GGA-PBEsol run on trigonal Al₃AsP₂ in P3m1 finished: electron effective mass m* = 0.32 m0
PET-MAD-S 1.6 (machine-learned potential) run on kiddcreekite Cu₆S₈SnW finished: K_0 = 61 GPa
LDA run on rhombohedral AsCdISr in R-3m, (0001) biaxial strain, ε = +2% finished: mean atomic volume = 31.1 Å^3/atom
r²SCAN run on Cd4MgSeTe4 in I-4m2 finished: hole eff. mass (directional harmonic avg.) = 0.285 m0
PBEsol0 run on orthorhombic AsSnSr₄ in Cmcm finished: mean atomic volume = 34.7 Å^3/atom
SOGGA11 run on orthorhombic CeCoSi₃ in Fmm2 finished: mean atomic volume = 16.5 Å^3/atom
SOGGA11 run on monoclinic ordered Cd₀.₇₅Hg₀.₂₅Se₀.₅S₀.₂₅Te₀.₂₅ in Cm finished: mean atomic volume = 32.5 Å^3/atom
HSE12s run on tetragonal Ir₂ZnZr in P4/mmm, (110) biaxial strain, ε = -0.75% finished: theoretical energy band gap = 0.00 eV
PBEsol+DMFT run on orthorhombic AgCaGe₂Mn in F222 finished: largest local d moment surviving at long times in the paramagnet = 3.516 Bohr magnetons, maximum short-time (τ = 0) d-shell moment = 3.657 Bohr magnetons
PBEsol+DMFT run on cubic Ba₂CrO₆Ta in Fm-3m (remark: not the ground state) finished: largest local d moment surviving at long times in the paramagnet = 2.915 Bohr magnetons, maximum short-time (τ = 0) d-shell moment = 3.061 Bohr magnetons
GGA-PBEsol run on orthorhombic Sc₂Te₄Ti in Cmmm finished: mean atomic volume = 26.4 Å^3/atom
GGA-PBEsol run on monoclinic MoNbP₃Ta in Cm finished: intrinsic resistivity at 300 K = 20.6 μΩ-cm
RS-DDH run on K2CN2 in C2/m finished: theoretical direct band gap = 6.032 eV
GGA-PBEsol run on orthorhombic AgTaTe₃ in Cmcm finished: heat of formation = -0.22 eV/atom
GGA-PBEsol run on trigonal CdHgMg₄S₆ in P3m1 finished: K_0 = 58 GPa
SevenNet-0 (machine-learned potential) run on tetragonal ordered Hf₁.₅Zr₀.₅Pd₃Ag in I4mm finished: K_0 = 148 GPa